DFT results

Q: What does LDA on r2SCAN+rVV10 geometries give for a free-standing (-111) slab of monoclinic (P21/c) Hf0.5Zr0.5O2 with 6 cation layers (Hf and Zr in alternate planes, with 2 H2O taken up on each face, doped with 1 La for Hf and 1 interstitial H per 44 Å² cell, dopants in the second cation layer at the face with the higher vacuum level before doping) (remark: the same calculation in r2SCAN+rVV10 missed its lab check)?
A: The segregation energy relative to the film center (negative if favorable) is -0.132 eV per La.